DFT results

1. C24H20Si [P-421c], -1% biaxial strain in the (110) plane: rVV10 directional harmonic mean hole mass ⟨1/m_h*⟩⁻¹ 2.599 m₀, strain-induced change in total energy 0.124 meV atom⁻¹, average in-plane stress (tensile positive) -0.201 GPa
2. Sr2ZnO3 [P-3m1]: HSE06 (remark: doubtful) directional harmonic mean hole mass ⟨1/m_h*⟩⁻¹ 1.109 m₀
3. Mg2Cd3S3Se2 [R3m]: r²SCAN directional harmonic mean hole mass ⟨1/m_h*⟩⁻¹ 0.437 m₀
4. ordered Mg0.75Hg0.25TiN2 [P1]: r²SCAN directional harmonic mean hole mass ⟨1/m_h*⟩⁻¹ 0.764 m₀